Computed values

crystal, space group, system, method, remark, result
"hydroxylated wurtzite ZnO(0001), with 5.6 bridging OH per nm²", -, "C atom (in C2H5O; bonded to 3 H and C) of reacted EtOH (split into C2H5O (on Zn) and H (on O)), coverage 0.92 per nm²", PBEsol ΔSCF on r2SCAN+rVV10 geometries, not checked against measurements; the slab has an unscreened polarization field; other products may be lower, core-level C 1s binding-energy shift (relative to C bonded to 3 H and C in gaseous EtOH) -2.54 eV
bare W(110), -, "reaction HfCl4 → HfCl3* + Cl* at a full inhibitor layer of ethanethiol (bound by EtSH → C2H5S* + ½ H2; 6.1 per nm²), less one molecule per cell,, 1.48 nm² cell", optB88-vdW//r2SCAN+rVV10, "not checked against measurements; from a constrained structure, not a true saddle; the top may be a constrained point on the way into the layer", "transition-state energy relative to the separated reactants -0.23 eV; ΔE‡ shift of the TS level by the inhibitor (inhibited − uninhibited, best site on each) 2.22 eV"
H-capped InP(001)-2×2, -, "neutral Te atom on P's site, one H on each dimer, 1.39 nm² cell", r2SCAN+rVV10, the dopant has lost some of that site's bonds, mean length of the Te atom's bonds to the host (in the top atomic layer (a threefold site next to one anion)) 2.80 Å
wurtzite GaN co-doped with Mg (8.33% of cation sites) and Ti (8.33% of cation sites), -, "stress-free, one quasi-random Ga40Mg4Ti4N48 cell, lowest unconstrained path found for polarization reversal in 48 formula units", LDA, not checked against measurements, ferroelectric switching barrier 101.9 meV per formula unit
β-trisilicon tetranitride, P63/m, Rh_Si, r²SCAN, -, "minimum Rh–N interatomic distance in charge state +1 1.82 Å; Rh displacement from the ideal lattice site, charge state +1 0.25 Å; minimum Rh–N interatomic distance in charge state 0 1.86 Å; Rh displacement from the ideal lattice site, charge state 0 0.32 Å; minimum Rh–N interatomic distance in charge state -1 1.93 Å; Rh displacement from the ideal lattice site, charge state -1 0.30 Å"
gas-phase dissociation InH3(NHMe2)⁺ (in loosely held pieces) → InH3⁺ (as loosely held pieces) + HNMe2, -, -, ωB97M-V//ωB97X-D3(BJ), not checked against measurements, dissociation energy (T = 0 K) 3.03 eV
indium gallium zinc oxide (InGaZnO4), P2/m, "Li_Zn-V_O associate, Ga and Zn ordered in rows, charge -1, on the O site with 1 Zn at 1.98 Å and 3 In at 2.15 to 2.17 Å, atom: O with 2 Ga at 1.86 to 2.10 Å, 1 Li at 1.92 Å and 1 Zn at 1.95 Å, 1.9 Å from the defect", HSE06 ΔSCF on r2SCAN geometries, such values missed their lab check, O 1s BE shift referenced to the same crystallographic site in the pristine host -0.71 eV; O 1s core-level shift with respect to the site-averaged pristine bulk value -0.65 eV
SiF2I surface species on a NiSi2(111) slab with silicon termination, -, -, r2SCAN+rVV10//rev-vdW-DF2, the same calculation in rev-vdW-DF2 missed its lab check, formation energy w.r.t. HF(g) + SiH4(g) + HI(g) + H2(g) -4.22 eV
gas-phase ligand exchange ScCp2Cl + BH3 → ScHCp2 + BH2Cl, -, -, collision-limit rate theory on ωB97M-V//ωB97X-D3(BJ), "not checked against measurements; no saddle was found, and the real rate may be far lower", log10 of an upper limit on the rate constant (cm³ molecule⁻¹ s⁻¹) at 100 °C in the high-pressure limit -24.8; log10 of an upper limit on the rate constant (cm³ molecule⁻¹ s⁻¹) at 200 °C in the high-pressure limit -21.3; log10 of an upper limit on the rate constant (cm³ molecule⁻¹ s⁻¹) at 300 °C in the high-pressure limit -19.1; log10 of an upper limit on the rate constant (cm³ molecule⁻¹ s⁻¹) at 400 °C in the high-pressure limit -17.5
β-Ga2O3 (C2/m) containing W_Ga defects at 9.5×10²⁰ cm⁻³ (2.5% of all Ga sites), -, "periodic array of neutral dopants, site beside 6 O, at the undoped r2SCAN lattice, no spin-orbit coupling", LAK on r2SCAN geometries, "not checked against measurements; dopant states pin the Fermi level, so the carrier count is an estimate", rigid-band EF − E_CBM of the pure host at equal electron concentration 0.148 eV; DOS(EF) of the pristine host under equivalent rigid-band electron doping 4e+20 per eV per cm³
Ru interstitial in a-HfO2, -, "charge 0, mean over cells' lowest sites", HSE06 on r2SCAN geometries, not checked against measurements; a learned potential made the glass, insertion energy relative to an isolated Ru atom -2.51 eV
the reaction H2* → 2 H* on Ru(0001) precovered with 11.8 O per nm², -, 1.02 nm² cell, RPBE//rev-vdW-DF2, it binds differently on the clean surface, "ΔΔE_TS (covered − clean, each vs. gas phase) 0.74 eV"
C15 HfW2, Fd-3m, r2SCAN structure, r2SCAN + Boltzmann transport with a constant mean free path, not checked against measurements, "transverse Lorentz-force magnetoresistance Δρ/ρ (mean over three axes, B × MFP = 100 T nm) 0.76 %; transverse Lorentz-force magnetoresistance Δρ/ρ (mean over three axes, B × MFP = 1000 T nm) 26 %; orbital contribution to the longitudinal magnetoresistance at Bλ = 100 T nm, averaged over x, y and z 0.11 %; orbital contribution to the longitudinal magnetoresistance at Bλ = 1000 T nm, averaged over x, y and z 4.0 %"
3C-SiC, F-43m, "interstitial Cu, charge +1, no free-carrier scattering, 1e20 defects/cm³", r2SCAN + T-matrix and Boltzmann transport, this method missed its lab check on dopants that give free carriers; the defect's scattering is probably a little low; may not be converged in the phonon mesh, LTC at 300 K with the defect modelled as massless and altering only the interatomic force constants 324 W/mK
SrPd5, P6/mmm, r2SCAN structure, LAK + Boltzmann transport with a constant relaxation time, the same calculation in r2SCAN missed its lab check on Hall coefficients for a constant mean free path; the mean Hall coefficient's sign depends on the scattering that is assumed, initial slope dρ_H/dB of the ordinary Hall resistivity for B ∥ a at 295 K (negative if electron-like) -1.77 ×10⁻¹⁰ m³/C; low-field ordinary Hall coefficient RH at 295 K for B ∥ c 0.712 ×10⁻¹⁰ m³/C; direction-averaged ordinary low-field Hall coefficient RH at 295 K (negative for electrons) -0.940 ×10⁻¹⁰ m³/C
Ge–O bond cleavage in Ge(OH)2F-OGe(OH)3 (a cluster model of GeO2) by HF together with H3O⁺ in aqueous solution, -, "3 further explicit waters, etchant at 1 mol/L, its parts already together, associative path", LC-ωPBE-D3(BJ)/SMD//B3LYP-D4, this method missed its lab check, "ΔG of the reactant complex vs. separated reactants (25 °C) 17.8 kJ/mol; Gibbs energy of activation Δ‡G for TS1 measured from the isolated reactants (formation of the Ge-F bond, 25 °C) 30.6 kJ/mol; free-energy difference at 25 °C (first intermediate, an adduct, minus separated reactants) 11.9 kJ/mol; ΔG of TS2 vs. separated reactants (H transfer, 25 °C) 9.8 kJ/mol; G(INT2, adduct) − G(separated reactants) at 25 °C 10.3 kJ/mol; product-complex free energy at 25 °C, referenced to the free reactants 1.9 kJ/mol"
an isolated pair of neutral Y and Os atoms, -, "lowest electronic state found, head-on collision, by centre-of-mass energy", scalar-relativistic CCSD(T), not checked against measurements, internuclear separation at closest approach for E = 300 eV 0.943 Å; internuclear separation at closest approach for E = 1000 eV 0.707 Å
gas-phase reaction Ta(NEt)Br3 → Ta(NEt)Br2 + Br, -, -, a collision-limit estimate on CCSD(T)//PBE0-D3(BJ), not checked against measurements, common logarithm of an upper bound on the high-pressure-limit rate constant in s⁻¹ at 200 °C -27.5; common logarithm of an upper bound on the high-pressure-limit rate constant in s⁻¹ at 300 °C -19.6; common logarithm of an upper bound on the high-pressure-limit rate constant in s⁻¹ at 400 °C -14.1
"Ir(111), with a quarter layer of O in fcc hollows (2×2)", -, "intact adsorbed SiH2Cl2, coverage 0.98 per nm²", r2SCAN on r2SCAN+rVV10 geometries, "at best metastable, as a reacted form is lower", electron work function (EWF) with adsorbate 5.14 eV
the aqueous cleavage of the In-O bond of In(OH)2(H2O)-OIn(OH)2(H2O) (a cluster model of In2O3) by Cl⁻, -, "3 further explicit waters, etchant at 1 mol/L, a path on which the metal first binds the new group", LC-ωPBE-D3(BJ)/SMD//B3LYP-D4, "this method missed its lab check; the change with temperature is unreliable; the metal has fewer neighbors than in many solids, so may react far more easily than its film; the metal may hold too few waters; ωB97M-V's barriers on metals are below measured ones; forms with a further bridge, which can be much lower, were left out", lg(k/s⁻¹) per bond from Eyring theory at 80 °C and c(etchant) = 1 mol/L 6.8
Al3Hf, I4/mmm, "V_AlV_Hf, D022 structure", r²SCAN, not checked against measurements, in-plane migration volume ΔVm (basal plane) -0.2 Å³; Vineyard attempt frequency in the basal plane 8.2 THz; unstable-mode frequency (magnitude) at the saddle point for a jump in the ab plane 2.4 THz
formation of the Al(SH)2⁺/SH⁻ ion pair in electron collisions with free Al(SH)3 molecules, -, -, CCSD(T)//ωB97X-D3(BJ), not checked against measurements, reaction threshold energy from thermochemistry at 0 K 8.89 eV
amorphous InZnO_x (In/Zn = 1/2), -, "In atom (neighbours O at 2.08, 2.14, 2.15, 2.15 and 2.27 Å; nearest metal Zn at 3.05 Å; 4.98 Å from the defect) at an O vacancy (charge +1; the missing O was bonded to 1 In and 2 Zn; nearest metals Zn at 1.9 Å, In at 2.0 Å, Zn at 2.9 Å, Zn at 3.3 Å and Zn at 3.4 Å)", HSE06 on r2SCAN geometries, a learned potential made the glass; it may ionize in a larger cell; this form is never the stable one in HSE06, Ns↑ − Ns↓ in the atom's PAW sphere 0.002 electrons; p-projected spin density integrated over the atomic PAW sphere 0.001 electrons; spin-up minus spin-down d occupation in the atom's PAW sphere 0.000 electrons
[WO2F2(H2O)2](aq), -, "distorted octahedral, singlet", ωB97M-V/SMD//B3LYP-D4 with no outer waters, -, E_HOMO -11.075 eV; LUMO energy (may be a diffuse state) 0.600 eV; solvation free energy (continuum model) -151.1 kJ/mol; dipole moment 12.80 D
gas-phase reaction PBr3 + NH3 → PBr2(NH2) + HBr, -, -, r2SCAN-D4//PBE0-D3(BJ), not checked against measurements, reaction enthalpy at 298 K 8.8 kJ/mol
gaseous C2H, -, name: ethynyl radical, ωB97X-D3(BJ), -, E_ZPE 0.409 eV
gaseous SiCl(OH)⁺, -, "doublet, cation of: chloro(hydroxo)silicon", ωB97X-D3(BJ), -, Hirshfeld partial charge on silicon 0.79 e; Hirshfeld partial charge on chlorine 0.15 e; net Hirshfeld charge of the hydroxide ligand 0.06 e; Hirshfeld spin population on the Si atom 0.71; Hirshfeld spin population on the Cl atom 0.17; Hirshfeld spin density on the hydroxide ligand 0.13
interstitial H near the interface of HfO2/SiO2 on Si(001), -, "0.2 Å into the amorphous SiO2 from interface 1, the upper (001) face of Si against SiO2, bonded to 2 Si at charge +1, bonded to 1 Si at charge -1, Fermi level at the VBM of Si, against H2 molecules", r²SCAN, one site in one model; not checked against measurements, formation energy of the defect with charge q = 0 1.10 eV; formation energy of the defect with charge q = -1 1.53 eV
ferroelectric lithium metaniobate, -, Ti_Li, DD-RSH-CAM, this method missed its lab check on levels, zero-phonon line for hole capture in charge state +2 4.21 eV; Franck-Condon shift dFC for capture of a hole by a center of charge +2 1.27 eV; mean phonon energy ħω for hole capture at q = +2 79 meV; lower bound on the electron–phonon coupling strength (Huang–Rhys S) for hole capture at defect charge +2 16.2; classical hole capture barrier (q = +2) 1.69 eV; PL band maximum ħω_max for radiative capture of a VBM hole in charge state +2 2.94 eV
bare Mo(110) surface, -, "tetrakis(dimethylamido)hafnium adsorbed on a full inhibitor layer of 3-hexyne (bound by hexyne → C6H9* + ½ H2; 3.3 per nm²), less one molecule per cell,, 1.54 nm² cell", transition-state theory on r2SCAN+rVV10, not checked against measurements; with estimated vibrations, "Arrhenius activation energy of molecular desorption at 250 °C 0.77 eV; log₁₀ of the Arrhenius prefactor for desorption of the intact molecule, in s⁻¹, at 250 °C 19.1; log10 k_des (k_des in s⁻¹) for desorption of the intact molecule at 150 °C 9.9; log10 k_des (k_des in s⁻¹) for desorption of the intact molecule at 250 °C 11.7; log10 k_des (k_des in s⁻¹) for desorption of the intact molecule at 350 °C 12.9"
Si2H6* dissociation to 2 SiH3* on CsCl-type RuSi(110) with Ru/Si termination, -, -, optB88-vdW//rev-vdW-DF2, the same calculation in rev-vdW-DF2 missed its lab check; it probably has a faster way to split, ETS − E(gas-phase reactant) -1.70 eV
wurtzite GaN, P63mc, "Au on Ga's site, net spin 1 μB at charge -1 and 0 μB at charge -2", HISS, -, mass-weighted structural difference ΔQ = (Σ mi ΔR_i²)^½ between charge states -1 and -2 2.54 amu^½ Å; peak atomic displacement for the -1/-2 charge-state pair 0.20 Å